nickel cluster containing 4 atoms on alpha-cristobalite SiO2(101), single silanol density 4.9 per nm²
functional: r2SCAN+rVV10
remark: this method missed its lab check; reactions weren't searched for, so a lower one may exist
energy of a form that breaks surface bonds, relative to the lowest intact form: -1.06 eV

6-atom Pt cluster on TiN(111) terminated by a complete O layer at the positions of the next N layer
functional: r2SCAN+rVV10
remark: an idealized termination; this method missed its lab check; reactions weren't searched for, so a lower one may exist
energy of a form that breaks surface bonds, relative to the lowest intact form: -1.82 eV